Calculated properties

Task: estimate the DFT (r2SCAN) result for calcium selenite (No. 14).
Answer: conduction-band effective mass 1.34 m0

Q: What does DFT (r2SCAN) give for MgHgCdSe3 (No. 156)?
A: The conduction-band effective mass is 0.08 m0.

Q: What does mBEEF give for C2H6Br5SeTa (No. 36) (under biaxial strain of -0.8% in the (100) plane) (remark: doubtful)?
A: The conduction-band effective mass is 4.11 m0.

Task: estimate the WC result for Rb2SrSn2S4 (C2/m) (+2% biaxial strain in the (001) plane, other dimensions held).
Answer: conduction-band effective mass 0.43 m0